Simulation summary

We ran r2SCAN+rVV10 on an isolated sheet of rhombohedral WSeTe (space group R3m, No. 160) (layer count 1) (remark: doubtful) and found that its E_vac − E_VBM is 5.5 eV.
When a sheet of HfSnSeS3 is calculated with HSE06, the E_vac − E_VBM is 6.8 eV.
We ran PBEsol on the (11-20) surface of GaAlP2 (space group P3m1) (5.8 Å film) and found that its E_vac − E_VBM is 5.7 eV.
When an orthorhombic Mg₂CdO₃(010) slab (space group Immm, No. 71) (d_slab = 6.7 Å) is calculated with HSE06@PBE, the E_vac − E_VBM is 6.2 eV.
We ran PBEsol+D3 on an isolated sheet of monoclinic MgCdCl₄ (space group C2/m, No. 12) (2L) and found that its E_vac − E_VBM is 7.9 eV.
We ran revPBE on a sheet of Hf2Zr3S10 and found that its E_vac − E_VBM is 6.3 eV.
When a sheet of HfNI (space group R-3m) (2 layers) is calculated with r2SCAN, the E_vac − E_VBM is 5.2 eV.
When a trigonal AlYO₃(112̄0) slab (space group P3m1, No. 156) (d_slab = 5.0 Å) is calculated with LDA, the E_vac − E_VBM is 6.4 eV.